- HfTi3Mn8 (P3m1): r2SCAN mean Bader atomic volume of hafnium 15.3 Å³, mean Bader atomic volume of titanium 11.7 Å³, mean Bader atomic volume of manganese 15.6 Å³
- MgGaCrO4 (P4122): HSE06 theoretical electronic band gap 4.78 eV
- InRh2Sn (I4/mmm, no. 139): r2SCAN modulus of rigidity (G) 45.4 GPa, Young's modulus of elasticity 125 GPa, Poisson's ratio (μ) 0.37, density ρ 10.9 g/cc, inverse volume compressibility 165 GPa, elastic anisotropy (universal index) 0.64
- irarsite (AsIrS) (P213, no. 198): r²SCAN with spin–orbit coupling electronic band gap at the r2SCAN+SOC level 1.80 eV
- Ba6InSr3 (P21/m, no. 11): r2SCAN Ba 5d partial density of states at the Fermi level per eV per Ba atom 0.66, Sr 4d partial density of states at the Fermi level per eV per Sr atom 0.45, In 5s partial density of states at the Fermi level per eV per In atom 0.029, In 5p partial density of states at the Fermi level per eV per In atom 0.70
- Cr2O12P3 (P21/c, no. 14): r²SCAN+U μ_0M_s 0.18 T, spin polarization P at the Fermi energy 100 %
- K3O6PdSr2 (C2/m, no. 12): r2SCAN μ_0M_s 0.060 T, spin polarization P at the Fermi energy -100 %
- NiSiY2 (P21/m, no. 11): r2SCAN C_abs/V of a small sphere in water (400–700 nm) 20 μm²/μm³, C_abs/V of a small sphere in water (700–1350 nm) 5.9 μm²/μm³